Ga replacing C at the coherent twin interface with (111) twin plane in cubic C (carbon) (Fd-3m, no. 227) (q = -1) was studied in PBEsol on r2SCAN geometries (remark: not checked against measurements), where its segregation energy at the site closest to the fault plane (negative = bound) equals -0.346 eV.

S on Ag's site at the top of the slip by 1/6[11-2] on (111) in Ag (Fm-3m) was studied in PBEsol on r2SCAN geometries (remark: not checked against measurements), where its segregation energy at the site closest to the fault plane (negative = bound) equals -0.099 eV.

Within HSE06 on r2SCAN geometries, substitutional As on the In sublattice at an anti-phase boundary on (110) in cubic InP (indium phosphide) (F-43m, no. 216) (translated along the interface relative to the ideal geometry, total charge 0) (remark: not checked against measurements) is found to have a segregation energy at the site closest to the fault plane (negative = bound) of -0.616 eV.

Within r2SCAN (VASP), Bi on As's site at the extrinsic stacking fault on (111) in GaAs (F-43m) (charge 0) (remark: not checked against measurements) is found to have a segregation energy at the site closest to the fault plane (negative = bound) of -0.004 eV and a segregation energy at the lowest-energy site near the fault (negative = bound) of -0.030 eV.